{"compound": "In2SnBr2I2", "space_group": "P-1", "system": "neutral Sn-on-In antisite, 35-atom cell", "method": "HSE06 hybrid DFT", "remark": "doubtful", "net spin moment of the cell [μB]": 0.250, "largest spin moment on one atom [μB]": 0.035}
{"compound": "Y4Ag", "space_group": "#87", "system": "Au_Ag defect, substitution level 1/5", "method": "r2SCAN meta-GGA", "substitution energy [eV]": -1.24}
{"compound": "K2PdF4", "space_group": "P4/mmm", "system": "neutral Pd vacancy, 28-atom cell, from the pure elements", "method": "r2SCAN meta-GGA", "defect formation energy [eV]": 4.36}
{"compound": "ordered ZnSe0.5Te0.5", "space_group": "#122", "method": "Stillinger-Weber (force field)", "elastic constant C44 [GPa]": 38.59, "Poisson's ratio (Hill average)": 0.313, "longitudinal speed of sound in a polycrystal [km/s]": 4.631, "transverse speed of sound in a polycrystal [km/s]": 2.418, "elastic Debye temperature [K]": 273.2}
{"compound": "Na2CdSiSe4", "space_group": "#121", "method": "DFT-LDA", "energy of formation [eV/atom]": -0.76}
{"compound": "NaAg3ZrSeS3", "space_group": "#160", "method": "GAM", "calculated band gap [eV]": 1.48}
{"compound": "Y5Sb3", "space_group": "P63/mcm", "method": "HSE06 hybrid DFT", "density of states within about 0.4 eV of the Fermi level [states/eV per atom]": 0.619}
{"compound": "Pd5Ag(010) surface", "space_group": "#65", "system": "slab thickness = 11.7 Å", "method": "r2SCAN meta-GGA", "surface energy [J/m2]": 1.73}
{"compound": "ScBiSb2Se6", "space_group": "#8", "method": "HSE06+D3", "calculated smallest direct gap [eV]": 1.339, "hole mass (harmonic mean over directions) [m_e]": 0.507}
{"compound": "CaYO4(010) surface", "space_group": "#8", "system": "slab thickness = 7.5 Å", "method": "DFT (PBEsol)", "surface energy [J/m2]": 0.98}
{"compound": "WRuNiSi3(11-20) surface", "space_group": "#160", "system": "slab thickness = 3.9 Å", "method": "BEEF-vdW", "work function [eV]": 4.96}
{"compound": "CoPd2", "space_group": "#71", "method": "rMS-RPBEl", "density of states within about 0.2 eV of the Fermi level [states/eV per atom]": 0.603, "mean Fermi velocity [10⁵ m/s]": 4.905, "spin polarisation near the Fermi level [%]": -50.50, "largest spin moment on one atom [μB]": 2.201}
{"compound": "Mg2Pd3As2", "space_group": "#12", "method": "r2SCAN meta-GGA", "density of states within about 0.4 eV of the Fermi level [states/eV per atom]": 0.360}
{"compound": "Sr2PdGa10(101) surface", "space_group": "#139", "system": "slab thickness = 12.9 Å", "method": "SG4", "remark": "doubtful", "density of states within about 0.2 eV of the Fermi level [states/eV per atom]": 0.333}
{"compound": "EuCuGa3", "space_group": "#107", "system": "Pb_Ga defect (5-fold site), substitution level 1/15", "method": "r2SCAN meta-GGA", "remark": "not the ground state", "substitution energy [eV]": 0.77}
{"compound": "Sc2HfZr5N8", "space_group": "I4/mmm", "method": "N12", "volume [Å³/atom]": 11.4}
{"compound": "MgLa2FeSe6", "space_group": "#148", "method": "PBEsol+DMFT", "largest lasting moment of a d shell in the paramagnet [μB]": 1.456, "largest instantaneous moment of a d shell [μB]": 1.984, "mass enhancement of the quasiparticles": 3.030}
{"compound": "RhPt4Al5(110) surface", "space_group": "#83", "system": "slab thickness = 19.1 Å", "method": "optPBE-vdW", "work function [eV]": 4.63}
{"compound": "Sc3Pt2Ag3(10-10) surface", "space_group": "#189", "system": "slab thickness = 6.3 Å", "method": "SG4", "remark": "doubtful: it includes the strain energy of another functional's geometry", "surface energy [J/m2]": 1.89}
{"compound": "monoclinic zinc diarsenide(001) surface", "system": "slab thickness = 3.9 Å", "method": "HSE12", "ionization energy [eV]": 5.64}
{"compound": "Ba2GaAl", "space_group": "R3m", "system": "neutral Ga vacancy, 28-atom cell", "method": "DFT (PBEsol)", "density of states within about 0.4 eV of the Fermi level [states/eV per atom]": 1.012}
{"compound": "YScAsTe", "space_group": "R3m", "method": "r2SCAN meta-GGA", "density of states within about 0.2 eV of the Fermi level [states/eV per atom]": 0.529, "mean Fermi velocity [10⁵ m/s]": 3.602}
{"compound": "ordered MgMo0.5W0.5N2", "space_group": "#12", "method": "r2SCAN meta-GGA", "mean distance from Mo to its 6 nearest neighbours [Å]": 2.130, "mean distance from W to its 6 nearest neighbours [Å]": 2.118}
{"compound": "RhIn2(10-10) surface", "space_group": "#189", "system": "slab thickness = 19.2 Å", "method": "DFT (PBEsol)", "surface energy [J/m2]": 1.11}
{"compound": "Y5Ge3", "space_group": "P63/mcm", "system": "neutral Xe interstitial, 32-atom cell, Ge-rich", "method": "r2SCAN meta-GGA", "defect formation energy [eV]": 4.17}
{"compound": "KCaSbI6(11-20) surface", "space_group": "#149", "system": "slab thickness = 3.9 Å", "method": "r2SCAN meta-GGA", "calculated band gap [eV]": 2.09}
{"compound": "Mn2NiO8", "system": "two-dimensional structure", "method": "HSE12", "electron affinity [eV]": 6.27}
{"compound": "TiMnCu4Ga2", "space_group": "#123", "method": "r2SCAN meta-GGA", "lattice constant a [Å]": 4.236, "lattice constant c [Å]": 5.872, "density [g/cm³]": 7.822, "mean distance to the nearest neighbour [Å]": 2.574, "mean distance from Ti to its 14 nearest neighbours [Å]": 2.751}
{"compound": "NaNiO6I", "space_group": "#149", "method": "DFT (PBEsol)", "volume [Å³/atom]": 12.4}
{"compound": "ordered MoS0.5Se1.5", "space_group": "#31", "method": "rVV10", "shear modulus (Hill average) [GPa]": 31.80, "Young's modulus (Hill average) [GPa]": 79.04, "Poisson's ratio (Hill average)": 0.243}
{"compound": "TiNb2Ru6Al3", "space_group": "C2/m", "method": "HSE06 hybrid DFT", "density of states within about 0.4 eV of the Fermi level [states/eV per atom]": 0.358}
{"compound": "RuTlF6", "space_group": "#166", "method": "SevenNet-0 (machine-learned potential)", "bulk modulus [GPa]": 18}